[r2SCAN-D4//ωB97X-D3(BJ)] gas-phase oxidative addition MoCp2 + CH4 → MoH(CH3)Cp2 (remark: the same calculation in ωB97M-V missed its lab check on transition metals' reaction enthalpies): reaction enthalpy at 298 K = -25.0 kJ/mol
[HSE] wurtzite GaN, B at the Ga position complexed with B at the Ga position (BGa–BGa), charge +1, spin 1/2, about C1 symmetry, nucleus: B with 3 N at 1.52 to 1.53 Å, part of the defect, 2.92 Å from the atom with the most spin (remark: in a test radical the isotropic part was over 25% off the all-electron value): isotropic ¹¹B hyperfine coupling a = -0.28 MHz, axial ¹¹B hyperfine coupling b (A∥ = a + 2b) = 0.71 MHz
[r²SCAN] amorphous In-Ga-Zn oxide (In:Ga:Zn = 3:1:1), In atom (bonded to 5 O and 1 H; to 6 O without the defect; 2.37 Å from the defect) at an O vacancy holding one H (charge -1; as H on metal; the missing O was bonded to 3 In and 1 Ga; nearest metals Ga at 1.4 Å, In at 2.0 Å, In at 2.5 Å, In at 3.6 Å and Ga at 3.9 Å) (remark: not checked against measurements; a learned potential made the glass; metals trap two of the electrons, and in HSE06 such forms are almost never as stable as charge +1; without the cell's charged background, about 0.2 eV higher per unit of positive charge; with the core hole its sign may differ): initial-state In 1s binding-energy shift (relative to its element's mean in the defect-free film) = 0.07 eV, initial-state In 1s binding-energy shift (relative to the same atom without the defect) = 0.23 eV
[PBE0-D3(BJ)//ωB97X-D3(BJ)] intermediate in the gas-phase ligand-exchange reaction ZrF4 + AlH(CH3)2 → ZrHF3 + Al(CH3)2F, singlet, with both the old and the new bonds (remark: not checked against measurements): enthalpy at 298 K relative to the separated reactants = -115.4 kJ/mol
[ωB97X-D3(BJ)] gaseous CrO3⁻, doublet, anion of: chromium trioxide: Cr-O distance (center to ligand) = 1.608 Å, O-Cr-O angle = 120 degrees
[rev-vdW-DF2] AlBrCl3(ads) on Al3Ta(110) with Al termination: net Bader charge on the adsorbate = -1.86 e, work function change on adsorption (one adsorbate per 1.4 nm²) = 0.57 eV, highest harmonic wavenumber of the adsorbate = 301 cm-1
[ωB97M-V//ωB97X-D3(BJ)] gaseous AsO(OH), name: hydroxooxoarsenic: ground-state spin multiplicity = 1
[r²SCAN] an interstitial N2 molecule in amorphous In-Ga-Zn oxide (In:Ga:Zn = 2:2:1), Fermi level at the conduction band minimum, against N2 gas (remark: a learned potential made the glass; not checked against measurements; without dispersion): standard deviation over sites beside voids of the formation energy (charge 0) = 0.49 eV
[unimolecular rate theory on r2SCAN-D4//PBE0-D3(BJ)] gaseous TaI4, 10 Pa in 100 Pa of N2 (remark: the same calculation in ωB97M-V missed its lab check on main-group rates): log10 of an upper bound on the total one-step unimolecular decomposition rate in s⁻¹ (100 °C) = -24.9, log10 of an upper bound on the total one-step unimolecular decomposition rate in s⁻¹ (200 °C) = -16.5, log10 of an upper bound on the total one-step unimolecular decomposition rate in s⁻¹ (300 °C) = -11.2, log10 of an upper bound on the total one-step unimolecular decomposition rate in s⁻¹ (400 °C) = -7.6, temperature at which an upper bound on the total one-step unimolecular decomposition rate reaches 0.01 s⁻¹ = 675 °C
[transition-state theory on optB88-vdW//r2SCAN+rVV10 (no better than guessing on published processes)] Ru(0001) (bare) vs. AlN(0001) (top Al sites: 3/4 NH2, 1/4 NH3), initial uptake of tricarbonyl(trimethylenemethane)ruthenium after the inhibitor aniline (100 Pa; a full layer wherever it stays), precursor at 10 Pa (remark: r2SCAN+rVV10 missed its lab check on sticking probabilities; first steps on ideal surfaces, not a film's selectivity; this approach missed its lab check on selectivity; uptake on AlN may be too low; uptake on Ru(0001) may be too high): log10 of the uptake rate on Ru(0001) over that on AlN (150 °C) = 16.9, log10 of the uptake rate on Ru(0001) over that on AlN (250 °C) = 14.4, log10 of the uptake rate on Ru(0001) over that on AlN (350 °C) = 12.6
[r2SCAN molecular dynamics] Ge (Fd-3m, cubic), recoil event initiated on the germanium sublattice, bonded to 4 Ge, 144-atom cell at 0 K, kicked about 3° off [100], 52° from pointing at a bonded neighbour, on a line that passes 1.9 Å from the Ge atom 1.5 Å ahead, one trajectory after a recoil of 17.2 eV: distance of the struck atom from its site (at 59.53 fs) = 3.21 Å, distance of the struck atom from its site (at 89.51 fs) = 4.00 Å, distance of the struck atom from its site (at 133.52 fs) = 4.12 Å, distance of the struck atom from its site (at 201.02 fs) = 4.67 Å, distance of the struck atom from its site (at 297.63 fs) = 5.44 Å, distance of the struck atom from its site (at 446.23 fs) = 5.44 Å
[GGA-PBEsol] 3C-SiC (F-43m), N migration by the vacancy mechanism, path: the lowest for long-range travel, on C's site, paired with a vacancy of C, charge +1 (remark: a rival form or path lies close; not checked against measurements): migration volume (positive if pressure raises the barrier) = 1.3 Å³, slope of the migration barrier with tensile biaxial strain in the (001) plane (minimum over orientations) = -201 meV/%, slope of the migration barrier with tensile biaxial strain in the (001) plane (maximum over orientations) = 310 meV/%, slope of the migration barrier with tensile strain under uniaxial stress along [110] (minimum over orientations) = -145 meV/%, slope of the migration barrier with tensile strain under uniaxial stress along [110] (maximum over orientations) = 175 meV/%
[PBEsol ΔSCF on r2SCAN+rVV10 geometries] bare α-Al2O3(0001), B atom (bonded to 3 F, and to O of the surface) of intact adsorbed BF3, coverage 0.73 per nm² (remark: not checked against measurements; partly dissociated, with a bond stretched by over 18%): core-level B 1s binding-energy shift (relative to B bonded to 3 F in gaseous BF3) = -3.18 eV
[HSE] alpha-quartz SiO2 (P3_221, trigonal), Mg at the Si position complexed with N at the O position (MgSi–NO), charge 0, spin 1/2, about C1 symmetry, nucleus: O with 2 Si at 1.60 to 1.62 Å, 2.76 Å from the atom with the most spin: net p spin on the atom (in its PAW sphere) = 0.010 electrons
[r2SCAN+rVV10 on rev-vdW-DF2 geometries] clean (001) surface of monoclinic HfO2, ordered monolayer of the alcohol C12H26O (R-OH → RO* + H*, R = dodecyl, H* on a surface anion), 3.79 molecules per nm², 1 per cell (remark: not checked against measurements): reaction energy per molecule (from the uncoated surface and the gas, negative if favourable) = -3.29 eV
[r2SCAN-D4//ωB97X-D3(BJ)] the gas-phase dissociative ionization e⁻ + AlH(NEtMe) → AlH + NEtMe⁺ (rearranged) + 2 e⁻ (remark: not checked against measurements): thermochemical threshold energy at 0 K = 7.96 eV
[ωB97M-V//ωB97X-D3(BJ)] gaseous ZrCp(NMe2)3, name: (cyclopentadienyl)tris(dimethylamido)zirconium (remark: the ion is at best metastable): Zr 4d share of the extra electron's orbital in the relaxed anion = 77 %, C 2p share of the extra electron's orbital in the relaxed anion = 14 %, root-mean-square radius of the extra electron's orbital in the relaxed anion = 1.8 Å
[LDA] layered hexagonal (held flat) Al0.75Sc0.25N with Si on 6.25% of the cation sites and compensating vacancies on 2.08% of the cation sites, stress-free, one quasi-random Al32Sc12Si3N48 cell (remark: not checked against measurements): lattice constant a = 3.363 Å, lattice constant c = 4.204 Å
[rev-vdW-DF2//r2SCAN+rVV10] amorphous MoO3 with 4.1 OH per nm² (a model of molybdenum's native oxide), reaction Ru(C6H6)(chd) → C12H13Ru* + H* (by C-H scission; Ru(C6H6)(chd) = (benzene)(1,3-cyclohexadiene)ruthenium), 1.46 nm² cell (remark: r2SCAN+rVV10 missed its lab check on barriers; a lower path may exist; its electronic state is in doubt; one patch of a glass that a learned potential made): activation barrier (from the adsorbed state) = 1.49 eV, transition-state energy (relative to the separated reactants) = 0.03 eV
[r2SCAN + harmonic transition-state theory] CoAl (Pm-3m, cubic), interstitial O diffusion (remark: not checked against measurements; run without spin, though r2SCAN would give the crystal moments; the barrier differs much at the rougher settings that chose the path; most of the impurity would be trapped at vacancies, so a measured diffusivity would be lower): log10 of the diffusivity in m²/s (100 °C) = -13.3, log10 of the diffusivity in m²/s (400 °C) = -10.6, log10 of the diffusivity in m²/s (800 °C) = -9.4, activation energy of diffusion (Arrhenius slope at 400 °C) = 0.45 eV, log10 of the diffusion prefactor D0 in m²/s (400 °C) = -7.3
[r2SCAN+rVV10] antiparallel-stacked PtSe2 bilayer (interlayer sliding, AbC AcB → AbC BaC), under a vertical pressure of 2 GPa, sites lettered from the bottom, anions in capitals (remark: not checked against measurements): lattice constant (fixed at the lone layer's) = 3.687 Å, change in the electrostatic potential step (vacuum above minus below) = -224.4 mV, switchable 2D polarization (half the magnitude of the change in the vertical dipole per area) = 0.993 pC/m, sliding barrier = 44.47 meV per unit cell, sliding barrier per area = 3.777 meV/Å², peak interlayer shear stress = 890 MPa
[r2SCAN+rVV10] H2O/Pt(111), clean surface, coverage 0.94 per nm², intact: deformation energy of the surface = 0.02 eV, deformation energy of the adsorbate = 0.00 eV, interaction energy of the deformed adsorbate and surface = -0.53 eV, nonlocal dispersion term of the adsorption energy = -0.15 eV, zero-point energy change on adsorption = 0.07 eV, highest harmonic wavenumber of the adsorbate = 3773 cm-1
[DD-RSH-CAM] CuAu-ordered GaAlAs2 (P-4m2), C on As's site, an ordered alloy: distance from the C atom to its nearest neighbour, Al (charge -1) = 2.01 Å, displacement of the C atom from the lattice site (charge -1) = 0.04 Å
[ωB97M(2)//PBE0-D3(BJ)] the gas-phase reaction Zr(NEtMe)4 → Zr(NHMe)(NEtMe)3 + C2H4 (remark: not checked against measurements): reaction enthalpy at 298 K = 80.0 kJ/mol
[PBE0-D3(BJ)//ωB97X-D3(BJ)] dissociative ionization of gaseous CHF2CH2 by electron impact to give CHF2 + CH2⁺ + 2 e⁻, parent molecule: 2,2-difluoroethyl radical (remark: not checked against measurements): thermochemical threshold energy at 0 K = 14.79 eV
[r²SCAN] Ni_Al substitutional defect at the coincidence-site interface of NiAl(110) and cubic (3C) SiC(111) with Si termination, one antisite atom per 1.16 nm², matched at 10:14 surface cells, rotated by 10.9°, SiC strained by 1.4% and -0.6% (remark: not checked against measurements; an idealized interface, with no sites tried inside the SiC): free-surface segregation energy from a substitutional site in bulk NiAl (negative if bound) (antisite atom on the NiAl fracture surface) = -0.02 eV
[HSE] an O vacancy in amorphous In-Ga-Zn oxide (In:Ga:Zn = 5:1:3), 168-atom sample no. 3 (remark: a learned potential made the glass; not checked against measurements): long-range migration barrier from the deepest site (charge +2) = 1.62 eV
[r2SCAN ΔSCF] zinc-blende GaAs (F-43m), vacancy of As, charge +3, atom: As with 4 Ga at 2.39 to 2.50 Å, 4.1 Å from the defect (remark: such values missed their lab check; one k-point can split like atoms by about 0.3 eV): core-level As 3d binding-energy shift (relative to the perfect crystal) = 0.77 eV, initial-state part of the As 3d shift (relative to the perfect crystal) = 0.78 eV, final-state (screening) part of the As 3d shift (relative to the perfect crystal) = -0.01 eV
[r2SCAN ΔSCF on HSE06 geometries] HfO2/SiO2:N/Si(001), O atom (bonded to 1 Si at 1.63 Å and 2 Hf at 2.26 to 2.30 Å; 1.8 Å into the amorphous SiO2 from the SiO2/HfO2 interface nearest the channel's upper face) in a stack (remark: atoms' shifts narrowly missed their lab check; one small model of the interface): core-level O 1s binding-energy shift (relative to the mean line inside the amorphous SiO2 on the channel's upper face) = -0.98 eV
[optB88-vdW//rev-vdW-DF2] the reaction RuCl2(CO)3* → RuCl(CO)3* + Cl* on Al-terminated RuAl(100) (remark: this method puts whole depositions too far uphill): reaction energy (each species adsorbed separately) = -0.67 eV
[ωB97M(2)//PBE0-D3(BJ)] the gas-phase reaction Hf(NHMe)(NMe2)3 → Hf(NMe2)3 + NHMe (remark: not checked against measurements): bond dissociation enthalpy at 298 K = 416.5 kJ/mol
[scalar-relativistic r2SCAN] free pair of neutral molybdenum and lutetium atoms, lowest electronic state found, classical scattering by the repulsive part of the potential, Lu striking Mo at rest, by laboratory energy (remark: not checked against measurements): nuclear stopping cross section (at 282 eV) = 605 eV Å², nuclear stopping cross section (at 847 eV) = 1210 eV Å², nuclear stopping cross section (at 2824 eV) = 2390 eV Å², nuclear stopping cross section (at 8471 eV) = 4030 eV Å²